Computed values

1. freestanding (001)-oriented ZrO2 thin film 3 cation layers thick, cut from the ferroelectric orthorhombic Pca2_1 phase, polar axis [001], positive face: F⁻ added, negative face: O → F, 1 each per 27 Å²: r²SCAN+rVV10 (remark: not checked against measurements) distance between cation planes 1 and 2, counting from the positively polarised side 2.421 Å, distance between cation planes 2 and 3, counting from the positively polarised side 2.491 Å
2. freestanding (111)-oriented cubic Fm-3m HfO2 thin film with a thickness of 5 cation layers, clean slab with symmetry constraints: r²SCAN+rVV10 (remark: not checked against measurements; keeps its phase only while its symmetry is held) vertical distance from cation layer 1 to cation layer 2, counted from the surface and averaged over the upper and lower faces 2.866 Å, vertical distance from cation layer 2 to cation layer 3, counted from the surface and averaged over the upper and lower faces 2.919 Å